{"compound": "Na3LiO2", "space_group": "Pn-3m", "method": "PBEsol", "remark": "doubtful: the cell and its end members may not have kept one structure", "excess enthalpy over a mechanical mixture of Fm-3m Na2O and Fm-3m Li2O [meV atom⁻¹]": 91.41}
{"compound": "NaLiO", "space_group": "F-43m, #216", "method": "PBE", "remark": "doubtful: it includes the strain energy of another functional's geometry", "excess enthalpy over a mechanical mixture of Fm-3m Na2O and Fm-3m Li2O [meV atom⁻¹]": 140.5}